Computed values

Task: estimate the HSE06 result for iron incorporated on the nickel sublattice (Fe_Ni) in MnN2Ni (I-42d, #122) (sublattice concentration 1/8).
Answer: density of states within about 0.4 eV of the Fermi level 0.450 states/eV per atom

Task: estimate the HSE06 result for Ag2BaSe4Si (I-42m, #121).
Answer: calculated widest gap near the Fermi level 1.283 eV and calculated gap between filled and empty levels 1.283 eV
In experiments on Ag2BaSe4Si (I-42m), the band gap is 1.83 eV (tetragonal).